With transition-state theory on rev-vdW-DF2//r2SCAN+rVV10 (no better than guessing on published processes), we obtain for the initial uptake of bis(ethylcyclopentadienyl)ruthenium after the inhibitor trimethoxy(phenyl)silane (100 Pa; a layer with a one-molecule gap in each cell wherever it stays) on TiN(100) (bare) vs. a-Si$_{3}$N$_{4}$ (NH$_{2}$: 4.3 nm⁻², NH: 4.3 nm⁻²) (p$_{precursor}$ = 10 Pa) (remark: this method missed its lab check on sticking probabilities; first steps on ideal surfaces, not a film's selectivity; one patch of a glass that a learned potential made; the slab has a lower form; this approach missed its lab check on selectivity; uptake on Si3N4 is rough; uptake on TiN(100) is rough) a log₁₀ of the uptake selectivity ratio, TiN(100) over Si$_{3}$N$_{4}$, at 150 °C of 19.3.